Computed values

At the GGA-PBEsol level, Ca3CdO2S2 [Pmm2] shows a mean electron effective mass of 0.28 electron masses.